formula; case; theory; remark; result
a-Ga2O3; "Ga atom (bonded to 4 O; 3.42 Å from the defect) at interstitial H (charge +1; as a hydroxyl; nearest metals Ga at 2.5 Å, Ga at 2.5 Å, Ga at 2.6 Å, Ga at 2.8 Å and Ga at 2.8 Å)"; LAK on r2SCAN geometries; "such values missed their lab check; a learned potential made the glass"; quadrupole coupling C_Q of ⁷¹Ga -12.8 MHz
amorphous In-Ga-Zn-O (In:Ga:Zn = 1:4:1); "Ga atom (bonded to 5 O; 3.96 Å from the defect) at an O vacancy holding one H (charge -1; as H on metal; the missing O was bonded to 1 In, 1 Ga and 2 Zn; nearest metals Zn at 1.9 Å, Zn at 2.0 Å, Ga at 2.2 Å, In at 2.2 Å and Ga at 3.4 Å)"; r²SCAN; "such values missed their lab check; a learned potential made the glass; metals trap two of the electrons, and in HSE06 such forms are almost never as stable as charge +1; includes a lasting rearrangement of the glass; the sign means little, as η is near 1"; "quadrupole coupling C_Q of ⁷¹Ga 7.7 MHz; field-gradient asymmetry η 0.95"
amorphous ternary oxide containing gallium and zinc in a mole ratio of 1 to 2; Ga atom (bonded to 4 O at 1.82 to 1.89 Å), defect-free, melt-quenched sample 3; HSE06 on r2SCAN geometries; "such values missed their lab check; a learned potential made the glass"; quadrupole coupling C_Q of ⁷¹Ga -20.3 MHz
amorphous In-Ga-Zn-O (In:Ga:Zn = 1:2:1); "Ga atom (bonded to 4 O; 2.30 Å from the defect) at interstitial H (charge +1; as a hydroxyl; nearest metals Ga at 2.3 Å, Ga at 2.6 Å, In at 2.7 Å, Ga at 2.8 Å and In at 3.0 Å)"; r²SCAN; "such values missed their lab check; a learned potential made the glass"; "quadrupole coupling C_Q of ⁷¹Ga -22.8 MHz; field-gradient asymmetry η 0.22"
amorphous ternary oxide containing gallium and zinc in a mole ratio of 2 to 1; Ga atom (bonded to 4 O at 1.81 to 1.88 Å), defect-free, melt-quenched sample 7; r²SCAN; "such values missed their lab check; a learned potential made the glass"; "quadrupole coupling C_Q of ⁷¹Ga 8.0 MHz; field-gradient asymmetry η 0.88"
amorphous In-Ga-Zn-O (In:Ga:Zn = 3:2:1); "Ga atom (bonded to 4 O; 3.76 Å from the defect) at an O vacancy (charge 0; the missing O was bonded to 1 In and 2 Ga; nearest metals Ga at 1.5 Å, Ga at 1.7 Å, In at 2.7 Å, Ga at 3.3 Å and Zn at 3.6 Å)"; LAK on r2SCAN geometries; "such values missed their lab check; a learned potential made the glass"; quadrupole coupling C_Q of ⁷¹Ga 18.0 MHz
amorphous ternary oxide containing gallium and zinc in a mole ratio of 1 to 1; Ga atom (bonded to 4 O at 1.81 to 1.90 Å) (the lower in coupling of 2 such), defect-free, melt-quenched sample 4; HSE06 on r2SCAN geometries; "such values missed their lab check; a learned potential made the glass"; quadrupole coupling C_Q of ⁷¹Ga 16.0 MHz
amorphous In-Ga-Zn oxide (In:Ga:Zn = 1:3:2); "Ga atom (bonded to 4 O; 2.92 Å from the defect) at an O vacancy (charge +2; the missing O was bonded to 1 In and 2 Ga; nearest metals In at 2.2 Å, Ga at 2.4 Å, Ga at 2.8 Å, Ga at 2.9 Å and Zn at 3.0 Å)"; r²SCAN; "such values missed their lab check; a learned potential made the glass; the sign means little, as η is near 1"; "quadrupole coupling C_Q of ⁷¹Ga 19.3 MHz; field-gradient asymmetry η 0.96"
amorphous In-Ga-Zn-O (In:Ga:Zn = 1:3:6); "Ga atom (with a share of the trapped electrons; neighbours O at 1.84, 1.87 and 1.90 Å; nearest metal In at 2.63 Å; 1.93 Å from the defect) at an O vacancy (charge 0; the missing O was bonded to 1 In, 1 Ga and 2 Zn; nearest metals In at 1.6 Å, Ga at 1.9 Å, Zn at 2.1 Å, Zn at 2.1 Å and Zn at 3.5 Å)"; LAK on r2SCAN geometries; "such values missed their lab check; a learned potential made the glass"; "quadrupole coupling C_Q of ⁷¹Ga 14.6 MHz; field-gradient asymmetry η 0.76"
amorphous In-Ga oxide (In:Ga = 1:2); "Ga atom (with a share of the trapped electrons; neighbours O at 1.87, 1.99, 2.02 and 2.02 Å; nearest metal In at 2.96 Å; 1.79 Å from the defect) at an O vacancy (charge 0; the missing O was bonded to 3 In and 1 Ga; nearest metals Ga at 1.8 Å, In at 2.0 Å, In at 2.0 Å, In at 2.8 Å and In at 3.6 Å)"; r²SCAN; "such values missed their lab check; a learned potential made the glass; the sign means little, as η is near 1"; "quadrupole coupling C_Q of ⁷¹Ga 9.6 MHz; field-gradient asymmetry η 0.97"
amorphous ternary oxide containing indium and gallium in a mole ratio of 2 to 1; "Ga atom (bonded to 4 O; to 5 O without the defect; 3.24 Å from the defect) at two interstitial H from a split H2 (charge 0; as one H on metal and a hydroxyl; the metals nearest to either H are In at 1.7 Å, Ga at 2.5 Å, In at 2.7 Å, In at 2.8 Å and In at 3.0 Å)"; LAK on r2SCAN geometries; "such values missed their lab check; a learned potential made the glass"; quadrupole coupling C_Q of ⁷¹Ga 12.7 MHz
amorphous Ga-Zn oxide (Ga:Zn = 5:1); "Ga atom (bonded to 4 O; 2.55 Å from the defect) at interstitial H (charge -1; as a hydroxyl; nearest metals Zn at 2.5 Å, Ga at 2.5 Å, Ga at 2.6 Å, Ga at 2.6 Å and Ga at 2.8 Å)"; LAK on r2SCAN geometries; "such values missed their lab check; a learned potential made the glass; metals trap two of the electrons; the sign means little, as η is near 1"; quadrupole coupling C_Q of ⁷¹Ga -8.2 MHz
a-InGaZnO4; "Ga atom (bonded to 4 O; 3.61 Å from the defect) at an O vacancy with one H 3.5 Å away (charge -1; as H on metal; the missing O was bonded to 3 In and 1 Ga; the metals nearest to the vacant site are In at 1.6 Å, In at 1.8 Å, In at 2.2 Å, Zn at 3.5 Å and Ga at 3.6 Å)"; r²SCAN; "such values missed their lab check; a learned potential made the glass; metals trap two of the electrons, and in HSE06 such forms are almost never as stable as charge +1"; "quadrupole coupling C_Q of ⁷¹Ga -12.2 MHz; field-gradient asymmetry η 0.48"
amorphous In-Ga-Zn oxide (In:Ga:Zn = 2:3:1); "Ga atom (bonded to 4 O; 3.59 Å from the defect) at an O vacancy holding one H (charge +1; as H on metal; the missing O was bonded to 2 In, 1 Ga and 1 Zn; nearest metals Ga at 2.1 Å, In at 2.2 Å, Zn at 2.3 Å, In at 2.9 Å and Ga at 3.5 Å)"; HSE06 on r2SCAN geometries; "such values missed their lab check; a learned potential made the glass"; quadrupole coupling C_Q of ⁷¹Ga -16.2 MHz
amorphous ternary oxide containing indium and gallium in a mole ratio of 1 to 1; Ga atom (bonded to 4 O at 1.85 to 1.91 Å), defect-free, melt-quenched sample 7; r²SCAN; "such values missed their lab check; a learned potential made the glass"; "quadrupole coupling C_Q of ⁷¹Ga 32.7 MHz; field-gradient asymmetry η 0.40"
amorphous In-Ga-Zn-O (In:Ga:Zn = 4:1:1); "Ga atom (bonded to 4 O; 3.86 Å from the defect) at an O vacancy holding one H (charge +1; as H on metal; the missing O was bonded to 3 In; nearest metals In at 2.1 Å, In at 2.2 Å, In at 2.9 Å, In at 3.7 Å and In at 3.7 Å)"; r²SCAN; "such values missed their lab check; a learned potential made the glass"; "quadrupole coupling C_Q of ⁷¹Ga 21.9 MHz; field-gradient asymmetry η 0.56"